Simulation summary

Crystal; Space group; Case; Theory; Remark; Result; expt.
Sc4CoSb4; P-43m; -; r2SCAN; with spin-orbit coupling; energy above competing phases 71 meV/atom; -
orthorhombic Cs2C2O4 (cesium oxalate); Pbam; -; r2SCAN+rVV10; -; energy above competing phases 32 meV/atom; -
orthorhombic Ir-Zn-Al compound Ir6ZnAl5; Immm; -; r2SCAN; -; bulk modulus 250 GPa; -
triclinic Al4Ca4PrTb3Te16; P1; -; the study of doping limits (r2SCAN+rVV10, against HSE06's band edges); -; "n-type doping limit below the conduction-band bottom 0.73 eV; lower doping limit 0.73 eV"; -
trigonal Lu2WO6 (lutetium tungsten oxide); P321; -; HSE06; -; theoretical least direct gap 4.75 eV; -
InNaO6Si2 clinopyroxene; -; -; HSE06; -; theoretical band gap 5.58 eV; -
monoclinic Sc2Zr3N6 (scandium zirconium nitride); C2/m; (10-1) slab; r2SCAN; -; ionization energy 4.20 eV; -
rhombohedral Bi2C2Ti3; R-3m; -; r2SCAN+rVV10; -; net moment 0.00 μB/atom; -
trigonal LaSc18Hf5N24 (lanthanum scandium hafnium nitride); P-3m1; -; r2SCAN; -; bulk modulus 222 GPa; -
tetragonal RbNa2Tl4I7 (rubidium sodium thallium iodide); I4/mmm; -; HSE06; -; energy of formation -1.05 eV/atom; -
tetragonal C2HgLi2Si; I-42d; -; r2SCAN; -; net moment 0.00 μB/atom; -
monoclinic Al2As2CaP2Sr2; C2/c; -; r2SCAN; -; energy of formation -1.21 eV/atom; -
DyPaO4; P4/mmm; -; HSE06; 4f levels left out; theoretical least direct gap 4.31 eV; -
2H-tungsten disulfide; -; -; vdW-DF3-opt2; -; theoretical band gap 0.94 eV; band gap = 1.35 eV (indirect)
trigonal HgO6TeTi; P312; -; r2SCAN; -; bulk modulus 122 GPa; -
monoclinic S2Sb; C2/m; -; r2SCAN+rVV10; -; "exfoliation energy 30.3 meV/Å²; exfoliation energy without the dispersion term 14.2 meV/Å²"; -